At the r2SCAN level, the (0001) surface of LiMgHf2HgB7 [P-3m1] shows a surface formation energy of 0.4 J m-2. At the r2SCANh level, Rb4La4Ta7ReO28 [Cm] shows a computed band gap with SOC of 1.30 eV, a crystal density of 6.95 g cm⁻³ and an energy relative to competing phases of 22 meV/atom. At the r2SCAN+rVV10 level, Sc2CuS [Cmcm] shows an atomic volume of 18 Å^3/atom. According to r2SCAN, SrTh3Al8 [Pmmn] has a net spin moment of 0.0 μB/atom. At the PBEsol level, rhombohedral GeSe [R3m] shows a net spin moment of 0.0 μB/atom. According to HSE06, CsNdTe2 [R-3m] (remark: 4f levels left out) has a computed band-gap energy of 2.0 eV. At the HSE06 level, MgZn2Cl6 [C2/c] shows a computed direct band gap of 5.52 eV. According to PBE0, OsC3O3Cl2 [P31] has a computed direct band gap of 5.32 eV and a crystal density of 2.41 g cm⁻³. At the r2SCAN level, the Zn6Al10B(0001) surface [R3m] (slab: large) shows an energy of hydrogen adsorption with the regularized-restored SCAN (r²SCAN) functional of -0.21 eV, an energy of nitrogen adsorption with the regularized-restored SCAN (r²SCAN) functional of -2.01 eV and a r2SCAN-calculated ΔΔE_ads(H − N) of 1.80 eV. At the r2SCAN+rVV10 level, the (130) surface of ThSi [Cmcm] shows a workfunction of 3.2 eV. According to HSE06, Zn3Ga4Ge3N10 [P21] has a computed band-gap energy of 3.2 eV. According to r2SCAN, Mn5Ge2 [Ibam] has a crystal density of 6.81 g cm⁻³, an energy relative to competing phases of -8 meV/atom, an energy of cohesion of 3.58 eV atom⁻¹ and a density of states at the Fermi energy of 0.61 per eV per atom. At the r2SCAN+U (on a learned potential's structures, which DFT didn't relax again where its forces were small, with any size correction from that potential's own relaxations) level, Sr3Ca9N8 [R-3] (ion: Ca, by: vacancy, directions: 1) shows a Ca vacancy migration barrier along the lowest-energy path of 1.10 eV. At the r2SCAN level, Pt2PdSi [Cmcm] shows a crystal density of 14.20 g cm⁻³, an energy relative to competing phases of -3 meV/atom, an energy of cohesion of 5.64 eV atom⁻¹ and a density of states at the Fermi energy of 0.35 per eV per atom. According to r2SCAN, the (0001) surface of HfSi2P4 [R3m] has a surface formation energy of 0.0 J m-2. According to r2SCAN+rVV10, MgAl2Te2S2 [C2] has a net spin moment of 0.0 μB/atom.